When Ca2Ba2As2O [I4/mmm, no. 139] is calculated with HSE06, the optical dielectric constant is 7.05, the RI is 2.66, the optical anisotropy Δn is 0.206, the reflectance R (hν < Eg) is 0.205 and the electronic polarisability is 29.7 Å³ per formula unit.

We ran HSE06 on FeAgCa2O3Se [P4/nmm, no. 129] and found that its optical dielectric constant is 5.44, its RI is 2.33, its optical anisotropy Δn is 0.029, its reflectance R (hν < Eg) is 0.160 and its electronic polarisability is 17.1 Å³ per formula unit.

We ran r²SCAN on BiRhS [P213] and found that its optical dielectric constant is 24.5, its ionic dielectric constant ε_ion is 7.58, its RI is 4.95, its optical anisotropy Δn is 0.000, its reflectance R (hν < Eg) is 0.441 and its electronic polarisability is 12.5 Å³ per formula unit.

When Al2CaCl8 [I4_1/acd, no. 142] is calculated with HSE06, the optical dielectric constant is 2.47, the RI is 1.57, the optical anisotropy Δn is 0.002, the reflectance R (hν < Eg) is 0.049 and the electronic polarisability is 24.2 Å³ per formula unit.